Computed values

Bi2In2Au5Co in P3m1, trigonal | DFT-LDA (remark: doubtful) | density of states within about 0.2 eV of the Fermi level: 0.454 states/eV per atom
Heusler SnCo2Mn, (111) plane strained biaxially by +1.5% | TM | magnetic moment: 1.26 μB/atom [experiment: unstrained SnCo2Mn (Fm-3m): saturation moment per atom 1.27 μB]
Ru3Pt2Ag in Cm | DFT (PBEsol) | lattice constant a: 14.24 Å | lattice constant b: 2.708 Å | lattice constant c: 4.746 Å | density: 15.41 g/cm³ | mean distance to the nearest neighbour: 2.630 Å | β of the conventional cell: 109.4 °
Al3Ga4P4As3 in Imm2, orthorhombic | PET-OMat-S (machine-learned potential) | elastic Debye temperature: 397.6 K
WTiZrHfS8 in P2/m, monoclinic | DFT-LDA | density of states within about 0.4 eV of the Fermi level: 0.390 states/eV per atom
Cu2Ti2GeSiSb2 in P-4m2, tetragonal | PET-OMat-S (machine-learned potential) | volume: 17.1 Å³/atom
CdAuHf4C2 in P-6m2, hexagonal | TM | density of states within about 0.2 eV of the Fermi level: 0.530 states/eV per atom
InSbS3 in P3m1, trigonal, same cell size and shape as InSbSe3 | DFT-LDA | hole mass (harmonic mean over directions): 0.669 m_e